{"formula": "CsHgNO3Cl2", "sg": "#194", "case": "+1% biaxial strain in the (10-10) plane, other dimensions held", "xc": "DFT (r2SCAN)", "electron effective mass [mₑ]": 1.08}
{"formula": "PbSnSeTe", "sg": "#186", "xc": "r²SCAN+rVV10", "crystallographic density Dx [g cm⁻³]": 5.822, "average nearest-neighbour interatomic distance [Å]": 2.858, "unit-cell edge length a [Å]": 4.088, "unit cell dimension c [Å]": 20.99, "average distance from the Pb site to its 3 nearest neighbors [Å]": 2.812}
{"formula": "TiCu5", "sg": "F-43m", "case": "+1.5% uniaxial strain along [110]", "xc": "hybrid DFT (HSE06)", "near-Fermi-level density of states (DOS, window half-width ≈ 0.2 eV) [states/eV per atom]": 0.489, "elastic strain energy [meV atom⁻¹]": 1.525, "longitudinal stress in uniaxial tension (+) or compression (−) [GPa]": 2.494}
{"formula": "Ag3Cd2PO6", "sg": "#12", "xc": "DFT (r2SCAN)", "crystallographic density Dx [g cm⁻³]": 6.999, "average nearest-neighbour interatomic distance [Å]": 1.917, "unit-cell edge length a [Å]": 5.508, "lattice constant b [Å]": 9.583, "unit cell dimension c [Å]": 6.399, "conventional-cell β [deg]": 108.4}
{"formula": "ZrS3", "sg": "#63", "xc": "HSE06+D3", "electron effective mass [mₑ]": 0.69}
{"formula": "MoSnO2", "sg": "#156", "xc": "r²SCAN+rVV10", "volume per atom [A^3/atom]": 13.3}
{"formula": "TiNbGa2As2", "sg": "P4mm", "xc": "TM", "near-Fermi-level density of states (DOS, window half-width ≈ 0.2 eV) [states/eV per atom]": 0.485}
{"formula": "LiHTe", "sg": "#26", "xc": "DFT (PBEsol)", "volume per atom [A^3/atom]": 22.3}
{"formula": "Pb3ZnS4", "sg": "#166", "xc": "DFT (LDA)", "remark": "doubtful: it includes the strain energy of another functional's geometry", "formation energy from the elements [eV atom⁻¹]": -0.56}
{"formula": "Sr4Ni3PdIn4", "sg": "#6", "xc": "MACE-MPA-0 (machine-learned potential)", "volume per atom [A^3/atom]": 24.4}
{"formula": "La2Hf2O5Se2", "sg": "#139", "case": "+0.75% biaxial strain in the (001) plane", "xc": "DFT (r2SCAN)", "electron effective mass [mₑ]": 0.62}
{"formula": "Nb3TeSe5", "sg": "#8", "xc": "DFT (r2SCAN)", "remark": "doubtful: it includes the strain energy of another functional's geometry", "formation energy from the elements [eV atom⁻¹]": -0.89}
{"formula": "SrRuTeO6", "sg": "#149", "xc": "hybrid DFT (HSE06)", "net spin moment [Bohr magnetons per atom]": 0.22}
{"formula": "Pd4In", "sg": "#74", "xc": "r²SCAN-L", "near-Fermi-level density of states (DOS, window half-width ≈ 0.2 eV) [states/eV per atom]": 0.699}
{"formula": "Ta2W7", "sg": "#164", "case": "on the lattice of V2W7", "xc": "BEEF-vdW", "theoretical energy gap [eV]": 0.00}
{"formula": "Ba2Nb5O9", "sg": "#123", "xc": "r²SCAN+SOC", "theoretical energy gap [eV]": 0.00}
{"formula": "Ta3SnO8", "sg": "#3", "xc": "revTPSS", "optical reflectivity at a wavelength of 589 nm [%]": 18.77, "index of refraction at 589 nm": 2.487, "extinction coefficient k at 589 nm": 0.295, "index of refraction at 193 nm": 1.950, "extinction coefficient k at 193 nm": 1.628}
{"formula": "MnHg3Se4", "sg": "#215", "case": "+1% biaxial strain in the (111) plane, other dimensions held", "xc": "HSEsol", "largest atomic spin magnetic moment [μ_B]": 4.445}
{"formula": "Sc3Ga2Al3P8", "sg": "#35", "xc": "DFT (r2SCAN)", "electron effective mass [mₑ]": 0.37}
{"formula": "SiBi4Te7", "sg": "P-3m1", "case": "+1.5% biaxial strain in the (0001) plane, other dimensions held", "xc": "LC-ωPBE", "theoretical minimum vertical band gap [eV]": 4.820}
{"formula": "Hf6ScGaN", "sg": "F-43m", "xc": "PET-OMat-S (machine-learned potential)", "K0 [GPa]": 118}
{"formula": "Pb2ZrO2Se2", "sg": "#139", "case": "+3% uniaxial strain along [110], other dimensions held", "xc": "r²SCAN+SOC", "electron effective mass [mₑ]": 0.34}
{"formula": "ordered Hf0.5Zr0.5N", "sg": "#187", "case": "started as P3m1", "xc": "revTPSS", "remark": "doubtful: it includes the strain energy of another functional's geometry", "formation energy from the elements [eV atom⁻¹]": -1.83}
{"formula": "FeCo2Zn", "sg": "#225", "xc": "hybrid DFT (HSE06)", "theoretical energy gap [eV]": 0.00}